Mg2Cu3Zn in R-3m, #166
functional: r2SCAN
ΔEf: -0.18 eV per atom

CaGaN in P4/nmm
functional: r2SCAN
B0: 84 GPa